{"formula": "CuAu2F12", "sg": "C2/c", "xc": "DFT (r2SCAN)", "site-resolved magnetic moment (Cu) [Bohr magnetons]": 0.79}
{"formula": "Ga2PtY2", "sg": "C2/m", "xc": "DFT (r2SCAN)", "imaginary part of the interband dielectric function at 0.5 eV": 57, "imaginary part of the interband dielectric function at 0.75 eV": 40, "imaginary part of the interband dielectric function at 1 eV": 34, "imaginary part of the interband dielectric function at 1.25 eV": 25, "imaginary part of the interband dielectric function at 1.5 eV": 21, "imaginary part of the interband dielectric function at 2 eV": 14}
{"formula": "CoNi", "sg": "Pnma", "xc": "DFT (r2SCAN)", "site-resolved magnetic moment (Co) [Bohr magnetons]": 2.01, "site-resolved magnetic moment (Ni) [Bohr magnetons]": 0.79, "lab value": "CoNi (Fm-3m): ordered moment = 1.8 μB (for Co, neutron diffraction), ordered moment = 0.6 μB (for Ni, neutron diffraction)"}
{"formula": "C11H18CdO10", "sg": "P-1", "xc": "r2SCAN+rVV10", "ΔE(VB1–VB2) [eV]": 0.01}
{"formula": "KCaF3", "sg": "Pnma", "xc": "DFT (r2SCAN)", "C11 [GPa]": 87.1, "C12 [GPa]": 29.4, "C13 [GPa]": 46.0, "C22 [GPa]": 93.3, "C23 [GPa]": 33.1, "C33 [GPa]": 77.5}
{"formula": "CsLiY2S4", "sg": "Cmcm", "xc": "r2SCAN+rVV10", "ΔE(VB1–VB2) [eV]": 0.00}
{"formula": "Tl-1201 (Ba2CuO5Tl)", "xc": "DFT (r2SCAN)", "occupation n_3d per Cu atom": 9.1, "occupied Cu 3d band centre relative to E_F [eV]": -2.76, "occupation n_2p per O atom": 5.1, "occupied O 2p band centre relative to E_F [eV]": -1.79}
{"formula": "CrFeV4", "sg": "P4/mmm", "xc": "DFT (r2SCAN)", "resistivity × MFP, worst axis [×10⁻¹⁶ Ω m²]": 16.7, "spin polarization of the current [%]": 3}
{"formula": "Y2RuIrGa4", "sg": "Amm2", "xc": "DFT (r2SCAN)", "minimum iridium–gallium bond distance d_min [angstrom]": 2.59, "minimum ruthenium–gallium bond distance d_min [angstrom]": 2.59, "minimum yttrium–ruthenium bond distance d_min [angstrom]": 2.86, "minimum yttrium–iridium bond distance d_min [angstrom]": 2.89}
{"formula": "C10H10MnN4O10", "sg": "P21/c", "xc": "r2SCAN+rVV10 shifted to the HSE06 gap", "principal refractive index at 589 nm (axis inclined 20° to c)": 1.48, "real part of the refractive index at 589 nm with the electric field 41° off the a axis": 1.78, "RI at 589 nm (along b)": 1.87}
{"formula": "K2S6Sc2Sn", "sg": "C2/m", "xc": "r2SCAN + spin-orbit coupling", "valence-band spin splitting [meV]": 0.00, "coefficient α of the SOC-induced valence-band spin splitting [eV Å]": 0.00, "conduction-band spin splitting [meV]": 0.00, "conduction-band spin-splitting constant α [eV Å]": 0.00}
{"formula": "Ga10La2Mn", "sg": "I4/mmm", "xc": "DFT (r2SCAN)", "EFG tensor eigenvalue V_zz for La [×10²¹ V/m²]": 4.69, "quadrupole asymmetry parameter for lanthanum": 0.00, "magnitude of the La quadrupole coupling constant [MHz]": 23.4, "highest La NQR frequency [MHz]": 5.01, "EFG tensor eigenvalue V_zz for Mn [×10²¹ V/m²]": -4.10, "quadrupole asymmetry parameter for manganese": 0.00}
{"formula": "CuNi3", "sg": "I4/mmm", "xc": "DFT (r2SCAN)", "G [GPa]": 87.6, "Young's modulus E [GPa]": 230, "Poisson's ratio (μ)": 0.31, "density ρ [g cm⁻³]": 9.29, "modulus of hydrostatic compression [GPa]": 205, "universal elastic anisotropy (A_U)": 1.3}
{"formula": "Ca5GePt2", "sg": "I4/mcm", "xc": "DFT (r2SCAN)", "closest Pt–Pt contact distance [angstrom]": 2.69, "minimum calcium–platinum bond distance d_min [angstrom]": 2.95, "minimum calcium–germanium bond distance d_min [angstrom]": 3.24}
{"formula": "I6Li2PbSn", "sg": "R3", "xc": "r2SCAN+rVV10", "heat of formation [eV per atom]": -0.9}
{"formula": "ordered Zr0.5Ti0.5Te2", "sg": "C2/m", "xc": "r2SCAN+rVV10", "DOS(E_F) [per eV per atom]": 0.32}
{"formula": "ordered AlSb0.5As0.5", "sg": "I-42d", "xc": "GW (G0W0@r2SCAN)", "theoretical electronic band gap [eV]": 2.1}
{"formula": "Al3IrTi2", "sg": "P63/mmc", "xc": "DFT (r2SCAN)", "minimum iridium–aluminum bond distance d_min [angstrom]": 2.52, "minimum titanium–aluminum bond distance d_min [angstrom]": 2.95}
{"formula": "Ca3Fe2O12W2", "sg": "R3m", "xc": "r2SCAN+U", "electron band mass [mₑ]": 1.60}
{"formula": "BaGa3Pt2", "sg": "Cmcm", "xc": "DFT (r2SCAN)", "bare conduction-electron plasma energy E_p [eV]": 3.49, "lowest bare plasma energy over all polarisations [eV]": 3.38, "lowest bulk plasmon energy [eV]": 12.52, "plasmonic quality factor −ε_1/ε_2 at 633 nm": 0.12, "absorptance averaged over the solar spectrum in the opaque limit [%]": 43, "visible light transmission (VLT) through a 10 nm film [%]": 28}
{"formula": "Ca5GeSi2", "sg": "I4/mcm", "xc": "DFT (r2SCAN)", "Ca 3d partial density of states at the Fermi level per eV per Ca atom": 0.15, "Ge 4s partial density of states at the Fermi level per eV per Ge atom": 0.002, "Ge 4p partial density of states at the Fermi level per eV per Ge atom": 0.22, "Si 3p partial density of states at the Fermi level per eV per Si atom": 0.38}
{"formula": "Cl8Rb2Zr", "sg": "C2/m", "xc": "r2SCAN+rVV10", "heat of formation [eV per atom]": -1.9}
{"formula": "Cr8Mn3S16Zn", "sg": "R3m", "xc": "DFT (r2SCAN)", "occupation n_3p per S atom": 4.8, "S 3p-band center vs. VBM (occupied states) [eV]": -3.05}
{"formula": "MnNiAs2", "sg": "Pmn21", "xc": "DFT (r2SCAN)", "K_0 [GPa]": 84}